r2SCAN+rVV10//rev-vdW-DF2 run on the reaction CHCHCHCHCH* → CHCHCHCH* + CH* on Si-terminated hexagonal MoSi2(10-11) (remark: the same calculation in rev-vdW-DF2 missed its lab check) finished: barrier height from the adsorbed reactant to the transition state = 1.16 eV
rev-vdW-DF2 run on the reaction CH3CHO* → CH3CO* + H* on Cu(111) (remark: this method missed its lab check) finished: barrier height from the adsorbed reactant to the transition state = 0.80 eV, Ea,app (from the gas-phase reactant) = 0.44 eV
RPBE//rev-vdW-DF2 run on surface decomposition of TiF3* to TiF2* + F* on the Si termination of TiSi2(111) in the C54 phase (remark: the saddle has no imaginary mode on a rigid slab) finished: barrier height from the adsorbed reactant to the transition state = 0.61 eV
r2SCAN+rVV10//rev-vdW-DF2 run on reaction Mo((CH3)3CN)2(N(CH3)2)2* → Mo((CH3)3CN)2(CH3NCH2)(N(CH3)2)* + H* on Mo(110) precovered with 1.7 N(CH3)2 per nm², 1.75 nm² cell (remark: the same calculation in rev-vdW-DF2 missed its lab check on clean surfaces' barriers) finished: barrier height from the adsorbed reactant to the transition state = 0.46 eV, Ea,app (from the gas-phase reactant) = -4.19 eV, transition-state destabilization relative to the clean surface, both energies referenced to the gas (positive = less stable) = 0.64 eV
optB88-vdW//rev-vdW-DF2 run on decomposition of surface-bound WO(C2H5)Cl3 to surface-bound WO(C2H4)Cl3 and hydrogen adatom on W(110) (remark: the same calculation in rev-vdW-DF2 missed its lab check) finished: barrier height from the adsorbed reactant to the transition state = 0.71 eV
optB88-vdW//rev-vdW-DF2 run on SiIOH(ads) → SiOH(ads) + I(ads) on Si-terminated Mo3Si(110) (remark: the same calculation in rev-vdW-DF2 missed its lab check) finished: barrier height from the adsorbed reactant to the transition state = 0.15 eV
optB88-vdW//rev-vdW-DF2 run on decomposition of surface-bound COOH to surface-bound COH and oxygen adatom on Co(0001) (remark: the same calculation in rev-vdW-DF2 missed its lab check) finished: barrier height from the adsorbed reactant to the transition state = 0.91 eV
optB88-vdW//rev-vdW-DF2 run on the reaction CH3NH* → CH2NH* + H* on Al/Ir-terminated IrAl(110) (remark: the same calculation in rev-vdW-DF2 missed its lab check) finished: barrier height from the adsorbed reactant to the transition state = 0.75 eV
rev-vdW-DF2 run on CH2CCH(ads) → CHCCH(ads) + H(ads) on Si-terminated CoSi2(111) (remark: this method missed its lab check) finished: barrier height from the adsorbed reactant to the transition state = 1.34 eV
RPBE//rev-vdW-DF2 run on reaction Ru(Me-amd)2(CO)2* → Ru(Me-amd)(CO)2* + Me-amd* on Al-terminated RuAl(100), Me-amd: N,N'-dimethylacetamidinate (remark: the saddle is mainly another motion than the bond's breaking) finished: barrier height from the adsorbed reactant to the transition state = 0.79 eV, Ea,app (from the gas-phase reactant) = 0.72 eV
r2SCAN+rVV10//rev-vdW-DF2 run on CH2NH2(ads) → CH2NH(ads) + H(ads) on Al-terminated Al3Ti(110) (remark: the same calculation in rev-vdW-DF2 missed its lab check) finished: barrier height from the adsorbed reactant to the transition state = 1.10 eV
rev-vdW-DF2 run on reaction cyclo[C(CH2)CCCHCH]* → CH2C(C)CHCHC* on Sc/Si-terminated ScSi(010) (axes c < a < b) (remark: this method missed its lab check) finished: barrier height from the adsorbed reactant to the transition state = 1.07 eV
RPBE//rev-vdW-DF2 run on surface reaction Si2H6_ads → SiH3SiH2_ads + H_ads on CoSi(100), Co/Si termination (remark: the barrier may be too low, as DFT didn't follow the whole path; it probably has a faster way to split) finished: barrier height from the adsorbed reactant to the transition state = 0.24 eV, Ea,app (from the gas-phase reactant) = -1.09 eV
optB88-vdW//rev-vdW-DF2 run on reaction Cu(acac)2* → Cu(CH3C(O)CHC(CH2)O)(acac)* + H* on Al-terminated θ-CuAl2(001) precovered with 15.9 Al per nm², 1.83 nm² cell, acac: acetylacetonate (remark: the same calculation in rev-vdW-DF2 missed its lab check on clean surfaces' barriers; a bond is so stretched that an adsorbate may be little more than its pieces; an adsorbed state may be short-lived; it may split as it lands) finished: barrier height from the adsorbed reactant to the transition state = 1.29 eV
optB88-vdW//rev-vdW-DF2 run on decomposition of the AlF adsorbate to Al and F adatoms on ruthenium (0001) (remark: the same calculation in rev-vdW-DF2 missed its lab check) finished: barrier height from the adsorbed reactant to the transition state = 1.83 eV, Ea,app (from the gas-phase reactant) = -1.01 eV
rev-vdW-DF2 run on reaction CH3C* → CH2C* + H* on Ru/Si-terminated CsCl-type RuSi(110) (remark: this method missed its lab check) finished: barrier height from the adsorbed reactant to the transition state = 0.46 eV